{"formula": "ordered Hf0.5Zr0.5O2", "sg": "Pc", "case": "substitutional titanium on the hafnium site (Ti(Hf)), net spin 1 μB at charge -1 and 2 μB at charge -2", "xc": "DFT-HSE06", "remark": "such energies were too low in their lab check", "Franck-Condon photoionization energy for electron release from charge -2 [eV]": 1.46}
{"formula": "SiH2I adsorbed on Si-terminated PtSi(011) (axes b < a < c) precovered with 4.4 PF3 per nm²", "case": "1.58 nm² cell", "xc": "optB88-vdW//rev-vdW-DF2", "remark": "the same calculation in rev-vdW-DF2 missed its lab check on clean surfaces; the surface itself rearranges; the layer rearranges into a higher form than its reference, and a lower one may exist; an adsorbed state may be short-lived; the layer has a lower arrangement that the search missed; the search may have missed a lower arrangement of the layer", "formation energy relative to SiH4(g), HI(g) and H2(g) [eV]": -1.61, "change in adsorption energy relative to the clean surface (positive = weaker binding) [eV]": 0.21}
{"formula": "GaAlAs2:Mg (P-4m2, 12.5% of Ga sites, [Mg] = 1.4×10²¹ cm⁻³)", "case": "ordered alloy, periodic array of neutral dopants, at the undoped r2SCAN lattice", "xc": "DFT-r2SCAN", "remark": "the same calculation in HSE06 missed its lab check", "relative change in the optical effective mass due to spin-orbit coupling for the undoped host at the same hole density in the rigid-band approximation [%]": 19}
{"formula": "vacancy-compensated Ho-doped Pca2₁ ZrO2, Ho on 6.25% of cation sites and vacancies on 1.56% of O sites", "case": "stress-free, one quasi-random Zr30Ho2O63 cell, uniform polarization reversal with the polar and spacer layers swapping roles", "xc": "DFT-r2SCAN", "remark": "the same calculation in r2SCAN+rVV10 missed its lab check; real films switch at far lower fields", "intrinsic switching field from the maximum slope of the energy path, forward [MV/cm]": 7.5, "intrinsic coercive field for backward switching, from the steepest slope of the energy path [MV/cm]": 5.8}
{"formula": "β-Ga2O3", "case": "oxygen vacancy neighboring substitutional calcium on the gallium site (V(O)–Ca(Ga)), in its lowest form at each charge", "xc": "DFT-HSE06", "remark": "the supercell may bias an open shell's anisotropy; not checked against measurements", "rate of change of the formation energy with equibiaxial tensile strain in (001), charge +2, Fermi level at the top of the valence band [meV/%]": -86, "dE^f/dε under [100] uniaxial tension, charge state +2, EF = EV [meV/%]": 33}
{"formula": "Al3Zr", "sg": "I4/mmm", "case": "free-standing 0.71 nm thick (110) film, D023 structure, 5 atomic layers, both faces Al-terminated, 300 K, current along [1-10]", "xc": "DFT-r2SCAN", "remark": "not checked against measurements", "Sharvin conductance per width GSh/W at a Fermi-level offset of -0.2 eV [G₀/nm]": 5.04, "Sharvin conductance per width GSh/W at a Fermi-level offset of -0.1 eV [G₀/nm]": 4.72, "Sharvin conductance per width GSh/W at a Fermi-level offset of +0.1 eV [G₀/nm]": 3.25, "Sharvin conductance per width GSh/W at a Fermi-level offset of +0.2 eV [G₀/nm]": 2.71}
{"formula": "Nb", "sg": "Im-3m", "case": "interstitial zinc (Zn(i)) diffusion", "xc": "optB86b-vdW on r2SCAN geometries", "remark": "not checked against measurements", "transition-state solution energy of Zn, highest saddle, vs. elemental bulk Zn [eV]": 3.26}
{"formula": "the reaction Ir(EtCp)(chd)(g) + 1/12 CH3OH(g) → Ir(s) + 13/6 chd(g) + 1/12 CO(g)", "case": "chd: 1,3-cyclohexadiene", "xc": "ωB97M(2) with measured sublimation enthalpies", "remark": "the same calculation in ωB97M-V missed its lab check", "reaction enthalpy at 298 K [eV]": 1.32}
{"formula": "bare GaAs(110)", "case": "F atom (bonded to Ga of the surface; one of 2 alike) of reacted SF6 (split into F3S (with no bond to the surface) and 3 × F (on Ga)), coverage 0.74 per nm²", "xc": "HSE06 ΔSCF on r2SCAN+rVV10 geometries", "remark": "not checked against measurements; other products may be lower", "F 1s binding energy minus that of F bonded to S in gaseous SF6 [eV]": -5.54}
{"formula": "clean Mo(110) surface", "case": "band of the bend of NH bonded to C and two Mo (mixed with the bend of CH bonded to two C and Mo; the 3rd highest in wavenumber of 3 such; one mode per cell) at the reacting site after the step aniline → NHPh* + H* (aniline dissociates at a bond to H), 1.1 nm² cell", "xc": "rev-vdW-DF2", "remark": "not checked against measurements; the product may have lower forms", "IR intensity per cell with the field normal to the surface [km/mol]": 0.6}
{"formula": "adsorbate-free (0001) surface of the α polymorph of Al2O3", "case": "band of the symmetric Si-C stretch of CH3 bonded to Si (mixed with the Al-O stretch of O bonded to three Al and Si; one mode per cell) at the reacting site after the step SiMe3Cl → SiMe3* + Cl*, 1.4 nm² cell", "xc": "DFT-PBEsol", "remark": "other bonds also changed, which the equation doesn't show; the product may have lower forms", "⟨d⟩ of the stretching bonds [angstrom]": 1.891}
{"formula": "gaseous CrO2(OH)(OiPr)", "case": "name: hydroxo(isopropoxo)dioxochromium", "xc": "binary-encounter-Bethe (BEB) theory on Hartree-Fock orbitals with an ωB97M-V threshold", "remark": "not checked against measurements; its ionization threshold is unsure", "total electron-impact ionization cross section Q_ion(100 eV) [Å²]": 15.4, "total electron-impact ionization cross section Q_ion(200 eV) [Å²]": 13.2, "total electron-impact ionization cross section Q_ion(500 eV) [Å²]": 8.28, "total electron-impact ionization cross section Q_ion(1000 eV) [Å²]": 5.16}